| formula | system | method | remark | energy change from the stoichiometric interface (relative to H2 at 0 K, uncorrected) [eV per H added] |
|---|---|---|---|---|
| short-circuited W(110)/Hf0.5Zr0.5O2(001)/W(110) capacitor with a polar Pca2_1 film | 8 cation layers thick, ordered alloy, bcc W strained to match the film, abrupt interfaces, single domain, polarization relative to cubic fluorite, 1/2 extra H per outermost cation at the top interface, P pointing away from that interface | r2SCAN+rVV10 | not checked against measurements; includes any change in the interface's reconstruction | -0.46 |
| short-circuited Ru(0001)/Hf0.5Zr0.5O2(111)/Ru(0001) capacitor with a polar Pca2_1 film | single-domain ordered-alloy slab with 6 cation planes, hexagonal close-packed ruthenium strained to match it, abrupt contacts, P = 0 for cubic fluorite, hydrogen excess of 1/2 per outermost cation at the top contact, P directed toward it | RPBE on r2SCAN+rVV10 geometries | not checked against measurements; includes any change in the interface's reconstruction | -0.33 |